Crystal & Case & Functional & Remark & Result \\
\hline
a-In–Ga–Zn–O with cation ratio In:Ga:Zn = 1:1:4 & Zn atom (bonded to 4 O; to 5 O without the defect; 2.42 Å from the defect) at an O vacancy (charge 0; the missing O was bonded to 2 In and 2 Zn; nearest metals In at 1.8 Å, In at 2.2 Å, Zn at 2.4 Å, Zn at 3.0 Å and Zn at 3.4 Å) & LAK on r2SCAN geometries & such values missed their lab check; a learned potential made the glass; it may ionize in a larger cell; the sign means little, as η is near 1 & QCC C_Q for Zn-67 -14.0 MHz \\
a-In–Ga–Zn–O with cation ratio In:Ga:Zn = 1:1:2 & Zn atom (bonded to 4 O; 3.81 Å from the defect) at an O vacancy holding one H (charge -1; as H on metal; the missing O was bonded to 3 In and 1 Zn; nearest metals Zn at 1.9 Å, In at 2.2 Å, In at 2.6 Å, In at 3.1 Å and Zn at 3.7 Å) & HSE06 on r2SCAN geometries & such values missed their lab check; a learned potential made the glass; metals trap two of the electrons, and in HSE06 such forms are almost never as stable as charge +1; includes a lasting rearrangement of the glass & QCC C_Q for Zn-67 -15.0 MHz \\
amorphous GaZnO_x (Ga/Zn = 1/2) & Zn atom (bonded to 4 O and 1 H; to 4 O without the defect; 1.79 Å from the defect) at interstitial H (charge -1; as H on metal; nearest metals Zn at 1.6 Å, Zn at 1.8 Å, Ga at 2.8 Å, Ga at 2.9 Å and Ga at 3.1 Å) & HSE06 on r2SCAN geometries & such values missed their lab check; a learned potential made the glass; usually not the lowest form at this charge & QCC C_Q for Zn-67 10.8 MHz \\
amorphous Ga-Zn oxide (Ga:Zn = 1:5) & Zn atom (bonded to 3 O; 3.66 Å from the defect) at an O vacancy holding one H (charge +1; as H on metal; the missing O was bonded to 4 Zn; nearest metals Zn at 1.8 Å, Zn at 1.9 Å, Zn at 1.9 Å, Zn at 2.7 Å and Ga at 3.8 Å) & LAK on r2SCAN geometries & such values missed their lab check; a learned potential made the glass & QCC C_Q for Zn-67 59.9 MHz \\
InGaZnO$_4$ in the amorphous phase & Zn atom (with a share of the trapped electrons; neighbours O at 2.02, 2.02 and 2.03 Å; nearest metal In at 2.50 Å; 5.41 Å from the defect) at an O vacancy holding one H (charge -1; as H on metal; the missing O was bonded to 1 In and 3 Zn; nearest metals Zn at 1.7 Å, Zn at 1.9 Å, Zn at 2.6 Å, In at 3.1 Å and Ga at 3.3 Å) & LAK on r2SCAN geometries & such values missed their lab check; a learned potential made the glass; metals trap two of the electrons, and in HSE06 such forms are almost never as stable as charge +1 & QCC C_Q for Zn-67 20.9 MHz; EFG asymmetry parameter η 0.49 \\
a-In–Ga–Zn–O with cation ratio In:Ga:Zn = 3:1:2 & Zn atom (neighbours O at 1.92, 1.93, 2.01 and 2.07 Å; nearest metal Ga at 3.07 Å; 2.28 Å from the defect) at interstitial H (charge +1; as a hydroxyl; nearest metals Zn at 2.3 Å, Ga at 2.4 Å, Zn at 2.7 Å, In at 2.8 Å and Ga at 2.9 Å) & r2SCAN & such values missed their lab check; a learned potential made the glass & QCC C_Q for Zn-67 -26.0 MHz; EFG asymmetry parameter η 0.54 \\
a-In–Ga–Zn–O with cation ratio In:Ga:Zn = 4:2:3 & Zn atom (bonded to 4 O; to 5 O without the defect; 2.32 Å from the defect) at an O vacancy (charge +2; the missing O was bonded to 2 In, 1 Ga and 1 Zn; nearest metals In at 2.0 Å, Zn at 2.3 Å, Ga at 2.3 Å, In at 2.7 Å and In at 3.4 Å) & HSE06 on r2SCAN geometries & such values missed their lab check; a learned potential made the glass; the structure isn't a minimum in HSE06 & QCC C_Q for Zn-67 32.0 MHz \\
amorphous InZnO_x (In/Zn = 1/3) & Zn atom (bonded to 4 O at 1.97 to 2.00 Å) (the higher in coupling of 2 such), defect-free, quenched sample 1 & HSE06 on r2SCAN geometries & such values missed their lab check; a learned potential made the glass & QCC C_Q for Zn-67 13.2 MHz \\
amorphous In-Ga-Zn oxide (In:Ga:Zn = 2:1:2) & Zn atom (bonded to 4 O; to 5 O without the defect; 2.30 Å from the defect) at an O vacancy holding two H (charge +2; as one H on metal and a hydroxyl; the missing O was bonded to 3 In and 1 Ga; nearest metals Ga at 1.8 Å, In at 2.3 Å, In at 2.5 Å, In at 2.5 Å and Ga at 3.6 Å) & LAK on r2SCAN geometries & such values missed their lab check; a learned potential made the glass & QCC C_Q for Zn-67 -11.6 MHz \\
amorphous InZnO_x (In/Zn = 1/5) & Zn atom (bonded to 3 O at 1.91 to 1.97 Å), defect-free, quenched sample 2 & LAK on r2SCAN geometries & such values missed their lab check; a learned potential made the glass & QCC C_Q for Zn-67 45.6 MHz \\
a-In–Ga–Zn–O with cation ratio In:Ga:Zn = 1:3:6 & Zn atom (bonded to 4 O at 1.86 to 2.04 Å), defect-free, quenched sample 3 & r2SCAN with semicore states & such values missed their lab check; a learned potential made the glass; the sign means little, as η is near 1 & QCC C_Q for Zn-67 19.5 MHz \\
amorphous InZnO_x (In/Zn = 1/1) & Zn atom (bonded to 5 O at 1.94 to 2.48 Å), defect-free, quenched sample 4 & HSE06 on r2SCAN geometries & such values missed their lab check; a learned potential made the glass & QCC C_Q for Zn-67 15.8 MHz \\